DFT results

When trigonal Zr₃CN₂ in #164 is calculated with MACE-MPA-0 (machine-learned potential), the Hill shear modulus is 161.5 GPa, the VRH Young's modulus is 401.1 GPa, the C11 is 468.1 GPa, the C12 is 150.4 GPa, the C13 is 159.2 GPa and the C33 is 454.1 GPa.
When tetragonal Fe₂ZrSi₂ in #139 ((001) biaxial strain, ε = -1.2%) is calculated with rev-vdW-DF2, the theoretical band gap is 0.0 eV.
We ran DFT-PBEsol on orthorhombic NbTi₃Si₄ in #47 (+2.4% biaxial strain in (001), no Poisson relaxation) and found that its DOS within ~0.2 eV of EF is 0.636 states/eV per atom, its strain energy per atom is 14.02 meV per atom and its average in-plane stress (tensile positive) is 6.405 GPa.
When trigonal Co₂Ag₂AlAs in #156 is calculated with optB86b-vdW (remark: doubtful), the largest single-site spin moment (m_max) is 0.000 μ_B.
We ran PET-MAD-S 1.6 (machine-learned potential) on rhombohedral In₄Au₃P₇ in #160 and found that its V/N is 24 Å3/atom.
We ran DFT (LDA) on rhombohedral Al₅PAs₄ in #160 (lattice parameters set to Ga₅PAs₄ values) and found that its harmonic mean of the directional hole effective masses is 0.259 m0.
We ran r2SCAN+rVV10 on tetragonal Bi₂Mn₂O₃Se₂ in #139 (uniaxial strain ε = +3% along [100]) (remark: not the ground state) and found that its DOS within ~0.2 eV of EF is 0.079 states/eV per atom, its spin polarization ratio near the Fermi energy is 45.60 % and its largest single-site spin moment (m_max) is 4.385 μ_B.
We ran DFT (LDA) on orthorhombic BVO₄ in #65 and found that its V/N is 8 Å3/atom.
We ran DFT-PBEsol on cubic Cs₄SnS₄ in #215 ((001) biaxial strain, ε = +2.4%) (remark: without LO-TO splitting) and found that its top zone-centre optical mode is 317 1/cm.
We ran DFT-PBE on orthorhombic Y₂ScInN₄ in #47 (+2.25% shear, axes [100] and [010]) (remark: without LO-TO splitting) and found that its top zone-centre optical mode is 572 1/cm.
When cubic In₃GaP₄ in #215 is calculated with DFT-PBEsol, the bulk elastic modulus is 70 GPa.
We ran DFT-PBEsol on trigonal InGaPAs in #156 (uniaxial strain ε = +1.5% along [0001]) and found that its strain energy per atom is 2.079 meV per atom and its stress along the uniaxial loading direction (positive for tension) is 1.923 GPa.
When Mg3CdS4 in P-43m (-1.5% biaxial strain in the (111) plane) is calculated with DFT (LDA), the conduction-band effective mass is 0.22 m0.
When rock-salt ZrC in Fm-3m is calculated with DFT-PBEsol, the ρ is 6.725 g/cc, the mean NN distance is 2.336 Å, the a is 4.672 Å and the average of the 6 shortest interatomic distances from the C site is 2.336 Å. In experiments on it, the density is 6730 kg/m³ and a = 4.685 Å.
We ran GFN1-xTB (tight binding) on monoclinic Ge₇Sn in #8 and found that its V/N is 25 Å3/atom.
We ran GFN1-xTB (tight binding) on rhombohedral SnGe in #166 (uniaxial strain ∥ [112̄0]: +2.25%, transverse dimensions constant) and found that its strain energy per atom is 4.271 meV per atom and its stress along the uniaxial loading direction (positive for tension) is 2.111 GPa.